Compound & Symmetry & Method & Remark & Average electron effective mass [m0] & observed \\
\hline
C & Fd-3m & PBE+D3 & doubtful: the result may have an error that comes from the set-up or the analysis & 0.40 & electron mass 0.386 m_e (diamond, single crystal, conductivity, time-resolved cyclotron resonance) \\